Simulation summary

[r2SCAN+DMFT at 600 K with a fixed double counting, paramagnetic] ZrNbFe3Ga in P-3m1, double counting: fixed, bands: r2scan, kelvin: 600: Eg (DMFT, paramagnetic) = 0.0 eV, largest long-lived local moment along one axis in paramagnetic DMFT = 1.06 μ_B, largest instantaneous local magnetic moment along one axis from DMFT = 2.04 μ_B